Simulation summary

Within PBE+D3(BJ), a sheet of rhombohedral Bi2Se3 [R-3m] (1 layer) is found to have a cleavage energy E$_{cl}$ of 0.4 J/m2.
The (11-20) facet of hexagonal HgSbTe$_{2}$ [P-6m2] (film 10.3 angstroms in thickness) was studied in PBE (remark: doubtful), where its DOS near E$_{F}$ (about ±0.2 eV) equals 0.301 states/eV per atom.
A film with its surfaces parallel to the (001) planes of hafnium(IV) oxide (thickness ~8 Å, Ge replacing the outermost Hf atoms) was studied in HSE06@PBE, where its calculated E$_{g}$^dir equals 4.331 eV.
tetragonal WCrO$_{6}$ [P4/mmm] was studied in PET-OMat-S (machine-learned potential), where its average volume per atom equals 14 Å³/atom.